4H-SiC (P63mc), Ti on Si's site next to interstitial C, 4H polytype, charge 0, on the Si site with 4 C at 1.88 to 1.89 Å and the C site with 4 Si at 1.89 Å by DFT (r2SCAN) (remark: such values missed their lab check) => C 1s binding energy shift relative to defect-free bulk in the initial-state approximation (single atom 1.0 Å from the defect centre) 0.80 eV, C 1s binding energy shift relative to defect-free bulk in the initial-state approximation (single atom 1.4 Å from the defect centre) -0.03 eV, mean initial-state C 1s binding energy shift of 2 atoms at 2.2 Å from the defect centre, relative to the pristine crystal -0.57 eV, Si 2p binding energy shift relative to defect-free bulk in the initial-state approximation (single atom 2.7 Å from the defect centre) -0.37 eV, C 1s binding energy shift relative to defect-free bulk in the initial-state approximation (single atom 2.8 Å from the defect centre) -0.94 eV, mean initial-state Si 2p binding energy shift of 2 atoms at 2.8 Å from the defect centre, relative to the pristine crystal -0.03 eV
gas-phase ion-pair formation e⁻ + La(OH)(OEt)2 → La(OH)(OEt)⁺ + OEt⁻ + e⁻ by ωB97M-V//ωB97X-D3(BJ) (remark: not checked against measurements) => thermochemical onset at 0 K 7.86 eV
heavily doped InP (F-43m) with 1.56% substitution of In by B ([B] = 3.1×10²⁰ cm⁻³), periodic dopant array, charge state q = 0, cell fixed to the undoped r2SCAN+rVV10 lattice, no SOC by DFT (r2SCAN) (remark: not checked against measurements) => conduction-band velocity normalised to the undoped value, after correction for supercell folding, at the energy to which one electron per dopant would fill the band 0.96, unfolded CB spectral weight at E_F assuming 1 e⁻ per dopant 91 %, B character of the conduction band at the Fermi level corresponding to one electron per dopant 2.4 %, fraction of the conduction band on the replaced host atom prior to doping, at the filling level for one electron per dopant 0.9 %
amorphous indium gallium zinc oxide with an atomic ratio of In:Ga:Zn = 2:3:1, Ga atom (neighbours O at 1.77, 1.83, 1.86 and 1.88 Å; nearest metal Ga at 3.03 Å; 2.3 Å from the defect) at interstitial H (charge +1; as a hydroxyl; nearest metals Ga at 2.3 Å, Zn at 2.5 Å, In at 2.6 Å, Ga at 3.0 Å and In at 3.2 Å) by DFT (r2SCAN) (remark: not checked against measurements; a learned potential made the glass; without the cell's charged background, about 0.2 eV higher per unit of positive charge; with the core hole its sign may differ) => initial-state chemical shift of the Ga 1s binding energy from its mean in the defect-free film 0.02 eV, Ga 1s BE shift (initial state only, same atom, defective minus pristine) 0.41 eV
aqueous oxidation of the Si-Sb bond of SiH2(OH)-SbH2 (a cluster model of antimony-doped silicon) by HO2⁻, with 3 extra water molecules treated explicitly, 1 mol L⁻¹ etchant, oxidation via a multistep mechanism by ωB97M-V/C-PCM//B3LYP-D4 (remark: this method missed its lab check) => free energy of activation ΔG_act (25 °C, max. rise from reactants or any prior minimum, even off-path) 55.8 kJ/mol, log10 k (Eyring, per bond, k in s⁻¹, 25 °C, 1 M etchant) 3.0
entrance-channel complex of the gas-phase MoOCl₃ + Al(C₂H₅)₃ → MoO(C₂H₅)Cl₂ + Al(C₂H₅)₂Cl exchange reaction, multiplicity = 2 by ωB97X-D3(BJ) => Al-Cl internuclear distance for the bond formed in going from reactants to products 4.59 Å, Mayer bond order of the new Al–Cl bond made by the reaction 0.00
the aqueous conversion of [WOF2(OH)2]⁻ (distorted trigonal bipyramidal, doublet) to [WOF2(OH)2(H2O)]⁻ (octahedral, doublet), balanced by liquid water by r2SCAN-D4/SMD//B3LYP-D4 with no outer waters (remark: not checked against measurements) => standard-state Gibbs free energy change (25 °C) 2.0 kJ/mol
a-Ga-Zn-O (cation ratio Ga:Zn = 5:1), Ga atom (bonded to 5 O; 3.70 Å from the defect) at interstitial H (charge -1; as H on metal; nearest metals Zn at 1.7 Å, Ga at 1.7 Å, Zn at 2.5 Å, Ga at 2.9 Å and Ga at 3.1 Å) by DFT (r2SCAN) (remark: not checked against measurements; a learned potential made the glass; usually not the lowest form at this charge; without the cell's charged background, about 0.2 eV higher per unit of positive charge; with the core hole its sign may differ) => initial-state chemical shift of the Ga 1s binding energy from its mean in the defect-free film -0.32 eV, Ga 1s BE shift (initial state only, same atom, defective minus pristine) -0.27 eV
Pt/m-ZrO₂(1̄11) (single adatom, clean surface) by r2SCAN+rVV10 => d_TS(ad–O), shortest, lowest-barrier hop 2.06 Å, height h at the TS of the most favorable hop, above the top atom of the clean surface 0.86 Å, QTAIM (Bader) charge at the saddle point of the lowest-barrier hop -0.01 e, size of the adatom's Hirshfeld spin moment at the activated state of the easiest hop 0.00 Bohr magnetons
metallic rhodium (Rh) (Fm3̄m), [11̄2]-oriented step edge on the (110) face, no reconstruction, monolayer-high, from the (5 3 1̄) vicinal surface with 4.4 Å wide terraces by RPBE on rescaled PBEsol geometries (remark: the same calculation in r2SCAN+rVV10 missed its lab check) => step formation energy E_step per unit cell along the step 262 meV, ledge energy per unit length 55.5 meV/Å
monoclinic HfO2 (P21/c), Zr on Hf's site next to Zr on Hf's site, net spin 0 μB at charge 0 and 1 μB at charge -1 by DFT (r2SCAN) (remark: one charge would lose its carrier to a band; the host also self-traps holes; such energies were too low in their lab check) => vertical PL energy, valence band hole captured by the defect at q = -1 3.84 eV
gas-phase reaction W(CH₃)₆ + CH₃OH → W(CH₃O)(CH₃)₅ + CH₄ by ωB97M-V//ωB97X-D3(BJ) (remark: this method missed its lab check on transition metals' reaction enthalpies) => enthalpy change of the reaction at 298 K -154.9 kJ/mol, Gibbs free energy of the products relative to the reactants at 100 °C and 1 bar -146.2 kJ/mol, Gibbs free energy of the products relative to the reactants at 200 °C and 1 bar -143.3 kJ/mol, Gibbs free energy of the products relative to the reactants at 300 °C and 1 bar -140.2 kJ/mol, Gibbs free energy of the products relative to the reactants at 400 °C and 1 bar -136.9 kJ/mol
hafnium zirconate (HfZrO₄) (Pc), nitrogen–titanium defect pair (NO–TiHf), polar orthorhombic phase, Hf and Zr in alternate (001) planes, charge 0, spin 1/2, on the O site with 2 Hf and 1 Zr at a mean 2.11 Å, about C1 symmetry, nucleus: Zr with 6 O at 2.02 to 2.27 Å and 1 N at 2.29 Å, 2.29 Å from the atom with the most spin by PBEsol on HSE06 geometries (remark: hardly checked against measurements for such a metal; this charge is never the stable one; the isotropic part is numerically unsure by about 3 MHz; the isotropic part lacks core polarization) => ⁹¹Zr isotropic hyperfine coupling constant 5.26 MHz
amorphous indium gallium zinc oxide with an atomic ratio of In:Ga:Zn = 1:1:4, In atom (bonded to 5 O; to 6 O without the defect; 2.41 Å from the defect) at an O vacancy (charge 0; the missing O was bonded to 1 In and 3 Zn; nearest metals Zn at 1.5 Å, Zn at 1.6 Å, Zn at 1.6 Å, In at 2.4 Å and Zn at 3.6 Å) by LAK on r2SCAN geometries (remark: such values missed their lab check, which had only other elements; a learned potential made the glass) => QCC C_Q for In-115 -217 MHz
Ir(CH2CHCH2) adsorbed on Si-terminated IrSi(011) (axes b < a < c) precovered with 15.3 Si per nm², 1.57 nm² cell by optB88-vdW//rev-vdW-DF2 (remark: the same calculation in rev-vdW-DF2 missed its lab check on clean surfaces; the surface itself rearranges; an adsorbed state may be short-lived; the layer is metastable) => ΔE_f (vs. Ir(s), CH₄(g), H₂(g)) 0.42 eV, adsorption energy relative to that on the clean surface (positive = destabilized) -1.93 eV
surface-hydroxylated α-Al₂O₃(0001) with bridge-bonded OH at an areal density of 15.3 nm⁻², band of the bend of OH bonded to two Al (the lower in wavenumber of 2 such; 2 modes per cell) at the reacting site before the step O-H* + RuCp2 → O-Ru(C5H5)* + CpH, cell area 1.4 nm² by DFT (PBEsol) (remark: not checked against measurements; less sure, as it couples to atoms that were held; rough, from few k-points) => integrated IR absorption intensity per cell, summed over both in-plane polarisations 680 km/mol